Computed values

Cl6Cu2InTl (R-3), ε = -2.25% along [11-20], all other strain components zero
functional: hybrid DFT (HSE06)
calculated band gap: 2.93 eV

CdCsLaTe3 (Cmcm)
functional: hybrid DFT (HSE06)
calculated band gap: 2.49 eV

CuPd6 (R-3)
functional: hybrid DFT (HSE06)
calculated band gap: 0.00 eV

AlB2-type manganese diboride, strained +2.25% in shear between [1-100] and [0001]
functional: HISS
calculated band gap: 0.00 eV
lab value: unstrained MnB2 (P6/mmm): band gap = 0 eV (a metal, no gap)

Ag3InPd3Sb (Imm2)
functional: hybrid DFT (HSE06)
calculated band gap: 0.00 eV

Pt2S6Ti (R-3), under 3 GPa
functional: optB88-vdW
calculated band gap: 0.52 eV

B2 GaRu (Pm-3m), -1.5% (001) biaxial strain
functional: GW (G0W0@PBEsol)
calculated band gap: 0.00 eV

C10H12N2 (Cc), at 1.5 GPa
functional: rVV10
calculated band gap: 2.46 eV